Simulation summary

Compound & Space group & Case & measured & Functional & Remark & Magnetization M [μ_B/atom] \\
\hline
monoclinic V3Ni2SbO8 & C2 & - & - & r2SCAN & - & 0.0 \\
Nd2O2Se & P-3m1 & -1% biaxial strain in the (0001) plane & - & PBE & - & 1.2 \\
delafossite CuEuO2 & - & - & - & r2SCAN & - & 1.5 \\
tetragonal OsMnWZr & I-4m2 & - & - & LDA & - & 0.0 \\
K2V9O19 & C2/m & - & - & r2SCAN & - & 0.3 \\
FePt2Ni & P4/mmm & at 1.5 GPa & - & PBEsol & - & 1.2 \\
Fe6PtCo & P4/mmm & +1.5% biaxial strain in the (110) plane & - & PBEsol & - & 2.3 \\
Lu3Co11B4 & P6/mmm & - & - & PBE & - & 0.4 \\
trigonal H2CoO2 & P-3m1 & (0001)-plane biaxial strain: +1.6%, cell clamped out of plane & - & r2SCAN+rVV10 & - & 0.6 \\
tetragonal MnS & I-4m2 & ε_biax = -2.25% in the (001) plane & - & PBE & - & 0.0 \\
FeCoNi2 & P-3m1 & - & - & AM05 & - & 1.4 \\
tetragonal CrN & I4/mmm & (001)-plane biaxial strain: +1%, cell clamped out of plane & - & LDA & - & 0.0 \\
trigonal TiZrBr3Cl3 & P31m & ε_biax = +0.5% in the (0001) plane & - & PBE+D3(BJ) & - & 0.0 \\
β-MnO2 & - & - & - & PBEsol & - & 0.0 \\
hexagonal FeB2 & P6/mmm & - & - & r2SCAN & - & 0.3 \\
trigonal CrBr2 & P-3m1 & - & - & LDA (VWN) & - & 1.3 \\
orthorhombic CoSiSb & Pbca & - & - & PBE & - & 0.0 \\
ZnCo2Ge & Fm-3m & on the lattice of FeCo2Ge & - & WC & - & 0.0 \\
orthorhombic Co7Rh & Fmmm & - & - & r2SCAN & - & 1.7 \\
cubic SnNiRhMn & F-43m & under 15 GPa & SnNiRhMn (L2_1 Heusler, Fm-3m) at ambient pressure: saturation moment per atom 1.01 μB & r2SCAN & - & 1.2 \\
tetragonal SnAlMn & P4/nmm & - & - & LDA & - & 0.6 \\
hexagonal PtMnAs & P-62m & AFM, alternating (0001) planes & - & PBE & - & 0.0 \\
TiAl & P-6m2 & - & - & PBEsol & doubtful & 0.0 \\
LuCo3P2 & P6/mmm & - & - & LDA & - & 0.0 \\
Fe7Ni & C2/m & +1.6% uniaxial strain along [100] & - & PBEsol & - & 2.3 \\
monoclinic PtTiTe4 & P2/m & - & - & vdW-DF2 & - & 0.0 \\
monoclinic Al2Fe2SrO7 & C2/c & - & - & r2SCAN & - & 0.0 \\
NiBrI & R3m & +3% biaxial strain in the (0001) plane & - & LDA & - & 0.0 \\
orthorhombic Ru2CaSrO6 & Imm2 & ε_[100] = +1%, uniaxial & - & r2SCAN & - & 0.4 \\
orthorhombic NiCoF4 & Cmmm & - & - & LDA (VWN)+U & - & 0.2 \\
MgCuO2 & P3m1 & P3m1 order with 38% unlike pairs & - & PBEsol & - & 0.1 \\
cubic AlMn & Pm-3m & with the lattice vectors of MnFe & - & LDA & - & 0.8 \\